First-principles data

## NaAu3Ga4S8 (space group C2)
r2SCANh results
mean atomic volume: 23.6 Å³/atom

## Mg₃Al₂Sb₄ (space group C2/c)
HSE06 results
mean atomic volume: 27.9 Å³/atom

## CaLaAl₄Si₄ (space group P-3m1)
r2SCAN results
mean atomic volume: 21.3 Å³/atom

## lutetium tritelluride (space group Cmcm)
r2SCAN+D4 results
mean atomic volume: 29.3 Å³/atom